Computed values

Cl-covered Si0.5Ge0.5(100) surface (2×1, 1 Cl on each dimer atom), etch step (*Ge)2(*SiCl)GeCl + HCl(g) → (*Ge)(*SiCl)GeCl2 + *GeH (HCl breaking the Ge-Ge back bond), Ge site with initial bond lengths Ge–Cl 2.16 Å, Ge–Ge 2.44 and 2.45 Å, Ge–Si 2.47 Å, cleavage of the 2.45 Å bond, 1.22 nm² surface cell
functional: r2SCAN+rVV10
remark: one random arrangement of the alloy
Ge-Cl distance at the transition state (a bond that the reaction forms): 2.48 Å
Ge-H distance at the transition state (a bond that the reaction forms): 2.00 Å
scissile Cl–H bond length in the transition structure: 1.42 Å
TS bond distance of the Ge–Ge bond cleaved in the reaction: 2.96 Å
lower bound on the wavenumber of the unstable (imaginary) mode at the TS: 373 cm⁻¹

gas-phase dissociative electron attachment e⁻ + SnMe3(Me-amd) → SnMe2(Me-amd) + CH3⁻, Me-amd: N,N'-dimethylacetamidinato
functional: r2SCAN-D4//ωB97X-D3(BJ)
remark: not checked against measurements
thermochemical threshold at 0 K: 2.69 eV

titanium at the coincidence-lattice interface between Ru(0001) and the Si-terminated (111) face of cubic 3C-SiC, A = 0.76 nm² per solute, coincidence lattice of 4:3 surface meshes, azimuthal rotation 30°, SiC strained by 1.4% and 1.4%
functional: r²SCAN
remark: not checked against measurements; an idealized interface, with no sites tried inside the SiC; a lower, rearranged form on a fracture surface isn't counted; includes a transfer of charge that parted faces wouldn't have
fracture-surface segregation energy of a solute from a substitutional site in bulk Ru to the SiC fracture surface, negative if bound: 0.79 eV

TiSi in Pnma, randomly placed Ti atoms on Si sites, 3.1 per 100 lattice sites, or 6% of the Si sites, atoms at rest, averaged over directions
functional: r2SCAN + Kubo-Greenwood on PBEsol geometries
remark: not checked against measurements; may be somewhat high, as the method gives the perfect crystal a resistivity too; the host has few or slow carriers, so it may be off severalfold; run without spin, though such a defect may be magnetic
ρ0: 156 μΩ·cm
specific residual resistivity of the defects ρ0/c: 50 μΩ cm per % of sites

hydroxylated α-Al2O3(0001) surface with 15.3 bridging OH groups per nm², O atom (in C2H6AlO3; bonded to O and Al; accepting an H bond from O) of the adsorbed product of the step O-AlMe2* + O3 → O-AlMe(OOOMe)* (earlier: AlMe3 monomer binds at O-H and loses Me as CH4), adsorbate coverage of 0.73 per nm²
functional: PBEsol ΔSCF on r2SCAN+rVV10 geometries
remark: its lab check passed, but had no case like this; the product may have lower forms
binding energy Eb of the oxygen 1s level with respect to the vacuum level of the surface without adsorbates (calibrated to one measured line): 535.99 eV
O 1s relative binding energy (substrate line set to zero): 1.65 eV

gas-phase ion-pair formation e⁻ + S(OMe)2 → S(OMe)⁻ + OCH3⁺ (rearranged) + e⁻
functional: CCSD(T)//ωB97X-D3(BJ)
remark: not checked against measurements
thermochemical threshold at 0 K: 8.22 eV

BaTiO3 (perovskite, 8 f.u. cell, 4 Hf in place of Ti), one SQS supercell, zero stress, Cc symmetry, apc ≤ bpc ≤ cpc
functional: DFT-LDA
remark: not checked against measurements; the cell is polar, so this may be a frozen ferroelectric's response; includes local shifts around the defects
ionic polarisation using formal charges: 10.4 μC/cm2

bilayer-stepped 4H-SiC(000-1), otherwise H-saturated, reaction SiH3CH3(g) → SiH2CH3* + H* (dissociative adsorption) at two neighbouring atoms of a step's edge (bare Si and bare Si), A = 2.62 nm² per surface cell
functional: RPBE//r2SCAN+rVV10
remark: r2SCAN+rVV10 missed its lab check on barriers; a barrierless path may exist; a spin crossing wasn't calculated; its electronic state is in doubt
barrier height referenced to the adsorbed state: 0.18 eV
backward reaction barrier: 2.48 eV
overall barrier height, largest energy difference between any state and a later, higher one: 0.29 eV